DFT results

Within r2SCAN+D3(BJ), a Na dopant on a Mg site (Na_Mg) (site 1 of 2) in magnesium tin oxide (MgSnO₂) in Fmm2 (8.33% Na doping) is found to have a cell parameter a of 5.416 Å, a b lattice parameter of 16.19 Å, a lattice constant c of 9.221 Å, an avg. dopant–NN distance (4 neighbors) of 2.231 Å and an atomic volume change ΔΩ/Ω0 of 1.092 %.